First-principles data

Compound  Space group  Case  Functional  Frequency at 50% cumulative lattice thermal conductivity for 100 nm grains [cm⁻¹]  Frequency at 90% cumulative lattice thermal conductivity for 100 nm grains [cm⁻¹]
BeB2C2  Pmmn, #59  at T = 300 K  r2SCAN meta-GGA  265  604